First-principles data

Formula  Symmetry  Case  Theory  Remark  Result
As2Se3 (amorphous)  -  one CO2 molecule, transition state at a single cell's bottleneck: centre to nearest atom of the empty glass 1.16 Å, shortest guest–glass separation O···As 2.84 Å  r2SCAN+rVV10  a learned potential made the glass  overall charge on the molecule by Bader partitioning -0.10 e; maximum intramolecular bond distance 1.171 Å; greatest distance moved by any atom of the glass 2.38 Å; strain energy of the glass network 0.93 eV
SiO2(101)-supported W_3 (α-cristobalite phase, 2.4 –OSiMe3 and 2.4 –OH per nm² of surface)  -  -  r2SCAN+rVV10  this method missed its lab check; reactions weren't searched for, so a lower one may exist  energy of a surface-bond-breaking form relative to the ground-state intact form -3.82 eV
short-circuited Mo(110)/HfO2(001)/Mo(110) capacitor with a polar Pca2_1 film  -  8 cation monolayers, bcc molybdenum epitaxially strained to the film, atomically sharp interfaces, single domain, P measured from cubic fluorite  PBEsol with a finer k-mesh on r2SCAN+rVV10 geometries  the same calculation in r2SCAN+rVV10 missed its lab check; includes any change in the interface's bonding  ΔΦ_B for electrons (P away from electrode − P toward electrode) -0.44 eV
Ni1 Si1  Pnma, #62  random substitution of silicon by gallium, mean over directions with stationary atoms, defect-to-lattice-site ratio 12.0:100, or 24% of the silicon positions  LDA + Kubo-Greenwood on PBEsol geometries  the extrapolation to zero broadening is over 20% unsure; a cell changed shape, which a film might not allow  residual (zero-temperature) resistivity 12.3 uOhm cm; specific residual resistivity of the defects ρ_0/c 1.0 μΩ cm per % of sites
Ge4 La3 Rh4  Immm, #71  crystal structure from r²SCAN, cell edges a, b, c in order of increasing length  r2SCAN + Boltzmann transport with a constant mean free path  this method missed its lab check; so anisotropic that a polycrystal's value can lie far from the mean  ordinary R_H at 295 K (H ∥ a, low-field limit, negative if electron-like) 9.04 ×10⁻¹⁰ m³/C; normal Hall coefficient at 295 K (low field along b, negative for n-type conduction) 0.099 ×10⁻¹⁰ m³/C; R_H (ordinary, B → 0, B ∥ c, T = 295 K, negative if electron-like) -3.67 ×10⁻¹⁰ m³/C; ordinary Hall coefficient R_0 in the weak-field limit at 295 K, averaged over directions (negative for electron-like carriers) 1.82 ×10⁻¹⁰ m³/C
amorphous Ga-Zn oxide (Ga:Zn = 2:1)  -  O atom (bonded to 2 Ga and 1 Zn; 3.24 Å from the defect) at an O vacancy (charge +2; the missing O was bonded to 2 Ga and 1 Zn; nearest metals Ga at 1.9 Å, Ga at 2.2 Å, Zn at 2.5 Å, Ga at 3.4 Å and Ga at 3.5 Å)  r²SCAN  such values missed their lab check; a learned potential made the glass  ¹⁷O quadrupole coupling constant (C_Q) 5.03 MHz; quadrupolar asymmetry parameter η_Q 0.55
InAlP2 (P-4m2) with Mg on 3.12% of the Al sites (3.4×10²⁰ cm⁻³)  -  ordered alloy, periodic array of neutral dopants, at the undoped r2SCAN lattice, no spin-orbit coupling  TASK on r2SCAN geometries  not checked against measurements  doping-induced valence band edge shift (aligned at the host cores) 0.037 eV; VBM spectral weight 96 %; proportion of the VBM wavefunction residing on Mg 0.2 %; CBM shift upon doping, with host-core alignment 0.023 eV; spectral weight retained by the conduction band edge 99 %; Mg contribution to the conduction band minimum 0.1 %
cleavage of SiH2(NH2)-SiH3 at its Si-Si bond by HF in water, as a cluster model for silicon-rich nitride  -  3 additional explicit water molecules, 1 M etchant, associative mechanism  ωB97M-V/SMD//B3LYP-D4  this method missed its lab check; a structure keeps a stray imaginary mode  electronic energy of the second transition state (formation of the Si–O bond) with respect to the isolated reactants -55.7 kJ mol⁻¹